2H delafossite AgAlO2, at 8 GPa | r²SCAN+D3(BJ) | enthalpy difference with respect to the I4mm structure: -972.2 meV atom⁻¹